Calculated properties

Q: What does DFT-r2SCAN give for Y$_2$Co$_7$ (R$\bar{3}$m)?
A: The Co–Co nearest-neighbor distance is 2.36 Å and the nearest-neighbour bond length d(Y–Co) is 2.90 Å.